We ran DFT (PBEsol) on a substitutional Nb impurity at the Hf site (Nb_Hf) in anatase hafnium oxide (biaxial ε_∥ = -0.5% on (001), doping level 1/10) and found that its net μ_spin per cell is 0.999 μB and its largest atomic spin magnetic moment is 0.645 μB. We ran revTPSS on the neutral Cd vacancy (V_Cd) (site 7 of 8) in Cd8Se7Te (P1) (calculated in a cell of 32 atoms) (remark: doubtful) and found that its net μ_spin per cell is 0.405 μB and its largest atomic spin magnetic moment is 0.068 μB. When the neutral Cd vacancy (V_Cd) in wurtzite cadmium sulfide (calculated in a cell of 36 atoms) is calculated with DFT (PBEsol) (remark: doubtful: the moment doesn't fit the electron count, so bands are partly filled on this k-mesh), the net μ_spin per cell is 0.501 μB and the largest atomic spin magnetic moment is 0.062 μB. When a substitutional Au impurity at the Be site (Au_Be) in BeTeO4 (I-4) (1 out of 5) is calculated with DFT (PBEsol), the net μ_spin per cell is 1 μB and the largest atomic spin magnetic moment is 0.381 μB. When the neutral Sc vacancy (V_Sc) (site 2 of 3) in YSc3InN5 (Imm2) (calculated in a cell of 30 atoms) is calculated with r2SCAN meta-GGA (remark: doubtful: the moment doesn't fit the electron count, so bands are partly filled on this k-mesh), the net μ_spin per cell is 2.342 μB and the largest atomic spin magnetic moment is 0.284 μB. We ran r2SCAN meta-GGA on the neutral Al vacancy (V_Al) (site 2 of 2) in InAl4N5 (R-3m) (calculated in a cell of 40 atoms) and found that its net μ_spin per cell is 2.999 μB and its largest atomic spin magnetic moment is 0.287 μB. When the neutral Sr vacancy (V_Sr) in cubic strontium fluoride (Fm-3m) (calculated in a cell of 24 atoms) is calculated with DFT (PBEsol), the net μ_spin per cell is 2 μB and the largest atomic spin magnetic moment is 0.172 μB. We ran HSEsol on a substitutional In impurity at the W site (In_W) (site 2 of 2) in W3MoSe8 (Imm2) (1 out of 6) (remark: doubtful) and found that its net μ_spin per cell is 1 μB. We ran DFT-LDA on Ga substituting for Cd (site 5 of 6) in Cd3S2Se (P3m1) (1 in 18) (remark: doubtful: the moment doesn't fit the electron count, so bands are partly filled on this k-mesh) and found that its net μ_spin per cell is 0.556 μB and its largest atomic spin magnetic moment is 0.099 μB. We ran PBE+D3 on a substitutional As impurity at the Se site (As_Se) in NaInSe2 (R-3m) (1 out of 14) and found that its net μ_spin per cell is 0.984 μB and its largest atomic spin magnetic moment is 0.165 μB. When the neutral N vacancy (V_N) in Al6C3N2 (R-3m) (calculated in a cell of 33 atoms) is calculated with PBEsol+D3(BJ) (remark: doubtful), the net μ_spin per cell is 0.000 μB and the largest atomic spin magnetic moment is 0.000 μB. We ran DFT (PBEsol) on the neutral O vacancy (V_O) (5-fold site) in barium manganate(V) (R-3m) (calculated in a cell of 26 atoms) and found that its net μ_spin per cell is 10 μB. We ran DFT (PBEsol) on a substitutional Bi impurity at the Mn site (Bi_Mn) in MgMnTe2 (P-4m2) (1 out of 8) and found that its net μ_spin per cell is 4 μB and its largest atomic spin magnetic moment is 4.354 μB. We ran PBE+U on a substitutional Pb impurity at the Bi site (Pb_Bi) (site 2 of 2) in Bi2FeAlO6 (R3) (1 out of 6) and found that its net μ_spin per cell is 14 μB and its largest atomic spin magnetic moment is 3.855 μB. We ran DFT (PBEsol) on a substitutional Ge impurity at the Al site (Ge_Al) (site 1 of 5) in InAl5N6 (P3m1) (6.67% Ge-doped) (remark: doubtful) and found that its net μ_spin per cell is 0.122 μB and its largest atomic spin magnetic moment is 0.008 μB. When a substitutional Au impurity at the Hg site (Au_Hg) in HgZn3S3Se (P3m1) (1 out of 4) is calculated with DFT-LDA (remark: doubtful: the moment doesn't fit the electron count, so bands are partly filled on this k-mesh), the net μ_spin per cell is 0.560 μB and the largest atomic spin magnetic moment is 0.084 μB.